Calculations on UPt6Cu in P4/mmm with r2SCAN yield a max. atomic moment of 1.09 μ_B, a μ_0M of 0.00 T, an absolute DOS spin polarization at E_F of 0.00 % and a FM stabilisation energy against the most favourable competing order of -7 meV per magnetic atom.
With r2SCAN, we obtain for the titanium osmium boride Ti3OsB4 in Amm2, #38 (remark: the magnetic order is undecided) a max. atomic moment of 0.22 μ_B, a μ_0M of 0.03 T, an absolute DOS spin polarization at E_F of 30 % and a FM stabilisation energy against the most favourable competing order of 0.0 meV per magnetic atom.